Computed values

Crystal  Symmetry  System  Method  Remark  Hole mass (harmonic mean over directions) [m_e]
Sr2HfTiO6  I4/m, #87  -  DFT-r2SCAN  doubtful  1.862
Hf2Zr2S4TeSe3  P1, #1  -  DFT (LDA)  -  1.143
SnGe4Se2Te3  Cm, #8  -  DFT (LDA)  doubtful: the gap is so narrow that the bands may be inverted  0.111
BiSbS2I2  Pmn21  sheet, 2 layers  PBE+D3(BJ)  -  0.989
GaAlS3  Cm  -  DFT-PBEsol  doubtful  1.022
MgZn2S2Se  I-4m2  -  GLLB-SC  -  0.494
Si3H  P-3m1  -  WC  -  0.306
MgZnAl4O8  F-43m  -  DFT-PBEsol  doubtful  1.055
4H-SnS2  -  -  PBE+D3(BJ)  -  0.756
ZnSiCS  R3m, #160  -  PBEsol+D3(BJ)  -  0.478
HfZrGe2O8  I-4  -  DFT-PBE  doubtful  1.471
Ca4As2Se  P-6m2, #187  -  PW91  doubtful  0.444
YCl3  C2/m, #12  free-standing 2D crystal, 1L nanosheet  vdW-DF-cx  -  2.781
Bi2Te3  R-3m, #166  free-standing 2D crystal, 3-layer slab  r2SCAN+rVV10  -  0.446
Ga2AlAs2Sb  Imm2, #44  -  PBEsol+D3(BJ)  -  0.095
NaLiTaNbO6  R3, #146  -  DFT-PBEsol  doubtful  2.221